a mean-field microkinetic model on r²SCAN+rVV10//rev-vdW-DF2 (worse than guessing on published processes) predicts that thermal ALD of ScSi on Sc/Si-terminated ScSi(010) (axes c < a < b) from Sc(Me-amd)Cp2, then SiH4 (doses: 10 Pa for 2 s then 100 Pa for 10 s, with 5 s purges, Me-amd: N,N'-dimethylacetamidinate) (remark: this model missed its lab check; the model has no silicide that is richer in Si; the precursor already loosens a ligand as it lands; the model has no sink for the precursor's carbon, so any that stays limits growth; no growth of ScSi, with solid SiC favoured; that may be false, as this functional puts deposition too far uphill) has a net Sc growth per cycle (100 °C) of 0.00 atoms/nm², a net Si growth per cycle (100 °C) of 0.00 atoms/nm², a net Sc growth per cycle (200 °C) of 0.00 atoms/nm², a net Si growth per cycle (200 °C) of 0.00 atoms/nm², a net Sc growth per cycle (400 °C) of 0.00 atoms/nm² and a net Si growth per cycle (400 °C) of 0.00 atoms/nm².